First-principles data

crystal, space group, system, theory, result
Dy2Cr15Si2, R-3m, -, PBE, E_form 0.12 eV per atom
Na4ZrCO6, C2, +3% equibiaxial strain in (010), PBE, largest Na–ligand distance in the first coordination shell 2.480 Å; out-of-plane strain ε_⊥ for the (010) orientation -3.709 %